Calculated properties

RaSr2Se3 (No. 164) by vdW-DF2 → electron effective mass 0.44 m₀
Cs2MgPbSe2S2 (C2) by r2SCAN+SOC (remark: doubtful) → electron effective mass 1.45 m₀
Na3AuTe2 (R-3c) by HSE06 hybrid DFT → electron effective mass 0.33 m₀
SrSc2O4 (strontium scandate) (No. 40) by GGA-PBEsol → electron effective mass 0.54 m₀
BaMoSe4 (No. 88) by TASK → electron effective mass 1.15 m₀
Cs6OTeS (P3m1) by r2SCAN+D4 → electron effective mass 0.42 m₀
CdGaAlSSe3 (No. 1) by TM (remark: doubtful: the cell isn't fully relaxed) → electron effective mass 0.21 m₀
ordered HgAl1.5Ga0.5Se2 (No. 8) by GGA-PBEsol (remark: doubtful) → electron effective mass 0.28 m₀